Computed values

We ran r²SCAN+rVV10 on La₄SI₅ (space group #12) and found that its imaginary part of the interband dielectric function at 3 eV is 2.2 and its imaginary part of the interband dielectric function at 5 eV is 4.4.

We ran r2SCAN meta-GGA on Zr6P2O (space group C2/m) and found that its formation energy per atom is -1.44 eV atom⁻¹.

We ran r2SCAN meta-GGA on TiNi2ZnAl4 (space group I4/mmm) and found that its K0 is 134 GPa.

We ran r2SCAN meta-GGA on MgRh₂Zn₃ (space group #11) and found that its elastic stiffness constant C46 is 8.6 GPa.